First-principles data

Task: estimate the HSE result for NiCuAl2 (space group P4/mmm) (-1% biaxial strain in the (001) plane).
Answer: density of states within about 0.2 eV of the Fermi level 0.174 states/eV per atom, mean Fermi velocity 12.60 10⁵ m/s, energy relative to the unstrained cell 1.441 meV/atom and mean in-plane stress, positive in tension -1.439 GPa